surface reaction AlH(CH<sub>3</sub>)<sub>2</sub>(ads) → Al(CH<sub>3</sub>)<sub>2</sub>(ads) + H(ads) on Al/Ir-terminated IrAl(110) initially covered with 7.8 Cl adatoms per nm², simulation cell of 1.02 nm² in the surface plane by harmonic transition-state theory on r2SCAN+rVV10//rev-vdW-DF2 (remark: the same calculation in rev-vdW-DF2 missed its lab check on clean surfaces' barriers; the saddle has no imaginary mode on a rigid slab; the layer rearranges into a higher form than its reference, and a lower one may exist; the saddle is mainly another motion than the bond's breaking) → log10 of the reverse reaction rate per site in s⁻¹ at unit coverages and 300 °C 5.5
reaction Al(C2H5)(Cp)* → Al(C2H5)* + (Cp)* on Al/Ru-terminated RuAl(110) by harmonic transition-state theory on rev-vdW-DF2 (remark: this method missed its lab check on barriers) → log10 of the reverse reaction rate per site in s⁻¹ at unit coverages and 300 °C 8.7
Ir(COD)(Cp)(ads) → Ir(cyclo[CCH<sub>2</sub>CH<sub>2</sub>CHCHCH<sub>2</sub>CH<sub>2</sub>CH])(Cp)(ads) + H(ads) on Ir(100), cod: 1,5-cyclooctadiene by harmonic transition-state theory on r2SCAN+rVV10//rev-vdW-DF2 (remark: the same calculation in rev-vdW-DF2 missed its lab check on barriers; an adsorbate's ring lies on the surface, and has nearly left its metal) → log10 of the reverse reaction rate per site in s⁻¹ at unit coverages and 300 °C -24.5
the reaction SiCl3F* → SiCl3* + F* on Si-terminated ZrSi2(021) (axes c < a < b) by harmonic transition-state theory on RPBE//rev-vdW-DF2 (remark: a lower path, on which other bonds change too, may exist; DFT didn't follow the whole path) → log10 of the reverse reaction rate per site in s⁻¹ at unit coverages and 300 °C -2.6, log10 γ at 300 °C, γ = reaction probability per gas-surface collision -16.4
the reaction Rh(cyclo[C(CHCH3)CHCHCHCH])(chd)* → Rh(chd)* + cyclo[C(CHCH3)CHCHCHCH]* on Rh(111), chd: 1,3-cyclohexadiene by harmonic transition-state theory on rev-vdW-DF2 (remark: this method missed its lab check on barriers) → log10 of the reverse reaction rate per site in s⁻¹ at unit coverages and 300 °C 3.6
reaction Ru(C6H6)(chd)* → Ru(cyclo[CCHCHCHCHCH])(chd)* + H* on Ru(10-11), chd: 1,3-cyclohexadiene by harmonic transition-state theory on RPBE//rev-vdW-DF2 (remark: an adsorbate's ring lies on the surface, and has nearly left its metal) → log10 of the reverse reaction rate per site in s⁻¹ at unit coverages and 300 °C -12.3
the reaction CCCHC(C)O* → CHCC* + CCO* on Al/Cu-terminated η2-CuAl(001) (axes b < c < a) by harmonic transition-state theory on r2SCAN+rVV10//rev-vdW-DF2 (remark: the same calculation in rev-vdW-DF2 missed its lab check on barriers; a much lower path may exist) → log10 of the reverse reaction rate per site in s⁻¹ at unit coverages and 300 °C 7.6
the reaction SiH3CH3* → SiH2CH3* + H* on Si-terminated MnP-type RhSi(011) (axes b < a < c) precovered with 8.8 Cl per nm², 1.58 nm² cell by harmonic transition-state theory on optB88-vdW//rev-vdW-DF2 (remark: the same calculation in rev-vdW-DF2 missed its lab check on clean surfaces' barriers; may be too fast, as any rise to the separated fragments isn't counted) → log10 of the reverse reaction rate per site in s⁻¹ at unit coverages and 300 °C 5.2
cyclo[C(CH<sub>3</sub>)(SiI<sub>3</sub>)CHCHCHCH]* → cyclo[C(CH<sub>3</sub>)(SiI<sub>2</sub>)CHCHCHCH]* + I* on the Si-terminated HfSi(210) surface (b < c < a setting) by harmonic transition-state theory on rev-vdW-DF2 (remark: this method missed its lab check on barriers; the barrier may be too low, as DFT didn't follow the whole path; it probably has a faster way to split) → log10 of the reverse reaction rate per site in s⁻¹ at unit coverages and 300 °C -2.1, log10 γ at 300 °C, γ = reaction probability per gas-surface collision 0.0
Si₂Cl₆* dissociation to SiCl₂SiCl₃* and Cl* on NiSi(010) with mixed Ni/Si termination (indexed with b < a < c) by harmonic transition-state theory on RPBE//rev-vdW-DF2 (remark: DFT didn't follow the whole path) → log10 of the reverse reaction rate per site in s⁻¹ at unit coverages and 300 °C -1.2, log10 γ at 300 °C, γ = reaction probability per gas-surface collision -17.1
Al(N(CH<sub>3</sub>)<sub>2</sub>)2(EtCp)_ads → Al(N(CH<sub>3</sub>)<sub>2</sub>)(EtCp)_ads + N(CH<sub>3</sub>)<sub>2</sub>_ads on the Al-terminated Ni<sub>2</sub>Al<sub>3</sub> (10-11) surface by harmonic transition-state theory on r2SCAN+rVV10//rev-vdW-DF2 (remark: the same calculation in rev-vdW-DF2 missed its lab check on barriers; the barrier may be far too high, as the path may not begin at the reactant's lowest pose) → log10 of the reverse reaction rate per site in s⁻¹ at unit coverages and 300 °C 3.0, log10 γ at 300 °C, γ = reaction probability per gas-surface collision 0.0
the reaction MoH2(NH3)Cp2* → MoH2Cp2* + NH3* on Mo/N-terminated β-Mo2N(001) by harmonic transition-state theory on optB88-vdW//rev-vdW-DF2 (remark: the same calculation in rev-vdW-DF2 missed its lab check on barriers; an adsorbate's ring lies on the surface, and has nearly left its metal; the program warned about an electronic state; the barrier may be far too high, as the path may not begin at the reactant's lowest pose) → log10 of the reverse reaction rate per site in s⁻¹ at unit coverages and 300 °C -3.7
reaction Mo(C6H6)2* + O* → Mo(cyclo[CCHCHCHCHCH])(C6H6)* + OH* on Mo(110) by harmonic transition-state theory on r2SCAN+rVV10//rev-vdW-DF2 (remark: the same calculation in rev-vdW-DF2 missed its lab check on barriers; an adsorbate's ring lies on the surface, and has nearly left its metal) → log10 of the reverse reaction rate per site in s⁻¹ at unit coverages and 300 °C -22.4
reaction Si<sub>3</sub>H<sub>8</sub>* → SiH<sub>3</sub>SiH<sub>2</sub>* + SiH<sub>3</sub>* on Co/Si-terminated CoSi(100) precovered with 8.5 Cl per nm², simulation cell of 1.17 nm² in the surface plane by harmonic transition-state theory on rev-vdW-DF2 (remark: this method missed its lab check on clean surfaces' barriers; the surface itself rearranges; the layer rearranges into a higher form than its reference, and a lower one may exist; no saddle, and the path may rise further) → log10 of the reverse reaction rate per site in s⁻¹ at unit coverages and 300 °C 1.9
decomposition of SiH<sub>3</sub>Cl* to SiH<sub>2</sub>Cl* + H* over silicon-terminated TaSi<sub>2</sub>(10-12) with preadsorbed bromine (7.9 atoms/nm²), simulation cell of 1.53 nm² in the surface plane by harmonic transition-state theory on optB88-vdW//rev-vdW-DF2 (remark: the same calculation in rev-vdW-DF2 missed its lab check on clean surfaces' barriers; the surface itself rearranges; the layer rearranges into a higher form than its reference, and a lower one may exist; an adsorbed state may be short-lived; the layer has a lower arrangement that the search missed; may include a further rebuilding of the surface) → log10 of the reverse reaction rate per site in s⁻¹ at unit coverages and 300 °C 3.8
H<sub>2</sub>(ads) → 2 H(ads) on Si-terminated tetragonal WSi<sub>2</sub>(112), Cl precoverage 9.6 nm⁻², simulation cell of 1.24 nm² in the surface plane by harmonic transition-state theory on optB88-vdW//rev-vdW-DF2 (remark: the same calculation in rev-vdW-DF2 missed its lab check on clean surfaces' barriers; the surface itself rearranges; the layer rearranges into a lower form than its reference; the barrier may be far too high, as the path may not begin at the reactant's lowest pose; the saddle has no imaginary mode on a rigid slab; counts from the reactant's rearranged layer; the search may have missed a lower arrangement of the layer; may include a further rebuilding of the surface; DFT didn't follow the whole path) → log10 of the reverse reaction rate per site in s⁻¹ at unit coverages and 300 °C 6.7
SiH<sub>2</sub>I<sub>2</sub>* → SiH<sub>2</sub>I* + I* on Si-terminated tetragonal MoSi<sub>2</sub>(112) with 5.6 I/nm² preadsorbed, simulation cell of 1.24 nm² in the surface plane by harmonic transition-state theory on rev-vdW-DF2 (remark: this method missed its lab check on clean surfaces' barriers; the surface itself rearranges; the layer rearranges into a higher form than its reference, and a lower one may exist; an adsorbed state may be short-lived; the barrier may be far too high, as the path may not begin at the reactant's lowest pose; the search may have missed a lower arrangement of the layer) → log10 of the reverse reaction rate per site in s⁻¹ at unit coverages and 300 °C 6.1
reaction H2* → 2 H* on Ni-terminated δ-Ni2Si(100) (axes b < a < c) precovered with 13.4 Si per nm², simulation cell of 1.05 nm² in the surface plane by harmonic transition-state theory on rev-vdW-DF2 (remark: this method missed its lab check on clean surfaces' barriers; the surface itself rearranges) → log10 of the reverse reaction rate per site in s⁻¹ at unit coverages and 300 °C -3.5
the reaction SiHCl3* → SiHCl2* + Cl* on Si-terminated NiSi2(111) precovered with 1.7 PF3 per nm², 1.15 nm² cell by harmonic transition-state theory on optB88-vdW//rev-vdW-DF2 (remark: the same calculation in rev-vdW-DF2 missed its lab check on clean surfaces' barriers; an adsorbed state may be short-lived; DFT didn't follow the whole path) → log10 of the reverse reaction rate per site in s⁻¹ at unit coverages and 300 °C -1.1
CuAl<sub>2</sub>(001) surface reaction AlH(CH<sub>3</sub>)<sub>2</sub>* → Al(CH<sub>3</sub>)<sub>2</sub>* + H* (θ phase, Al-terminated slab, 6.8 at./nm² of preadsorbed I), simulation cell of 1.46 nm² in the surface plane by harmonic transition-state theory on optB88-vdW//rev-vdW-DF2 (remark: the same calculation in rev-vdW-DF2 missed its lab check on clean surfaces' barriers; the surface itself rearranges; the layer rearranges into a higher form than its reference, and a lower one may exist) → log10 of the reverse reaction rate per site in s⁻¹ at unit coverages and 300 °C 3.3
MoCl* → Mo* + Cl* on Mo<sub>3</sub>Si(110), Si termination, O precoverage 5.9 nm⁻², simulation cell of 1.35 nm² in the surface plane by harmonic transition-state theory on r2SCAN+rVV10//rev-vdW-DF2 (remark: the same calculation in rev-vdW-DF2 missed its lab check on clean surfaces' barriers; the layer rearranges into a higher form than its reference, and a lower one may exist; the barrier may be too high, as the path starts above the reactants' lowest state) → log10 of the reverse reaction rate per site in s⁻¹ at unit coverages and 300 °C 10.0
the reaction NiCl2* → NiCl* + Cl* on Al/Ni-terminated NiAl(110) precovered with 7.5 CH3 per nm², 0.94 nm² cell by harmonic transition-state theory on RPBE//rev-vdW-DF2 (remark: the layer rearranges into a lower form than its reference; an adsorbed state may be short-lived; the layer has a lower arrangement that the search missed; the saddle has no imaginary mode on a rigid slab; the layer rearranges into a higher form than its reference, and a lower one may exist; the barrier may be too low, as DFT didn't follow the whole path) → log10 of the reverse reaction rate per site in s⁻¹ at unit coverages and 300 °C -0.8
elementary step H<sub>2</sub>O<sub>2</sub>* → 2OH* on the W(110) surface by harmonic transition-state theory on r2SCAN+rVV10//rev-vdW-DF2 (remark: the same calculation in rev-vdW-DF2 missed its lab check on barriers; no saddle, as the path falls straight to the products; a reactant or product has no intact minimum) → log10 of the reverse reaction rate per site in s⁻¹ at unit coverages and 300 °C -34.5
the reaction H2* → 2 H* on Al-terminated Al3Ta(110) precovered with 21.5 H per nm², 1.4 nm² cell by harmonic transition-state theory on optB88-vdW//rev-vdW-DF2 (remark: the same calculation in rev-vdW-DF2 missed its lab check on clean surfaces' barriers; the layer rearranges into a higher form than its reference, and a lower one may exist; the barrier may be too high, as the path starts above the reactants' lowest state; the layer is metastable; the products may have a lower form, or attract) → log10 of the reverse reaction rate per site in s⁻¹ at unit coverages and 300 °C 7.7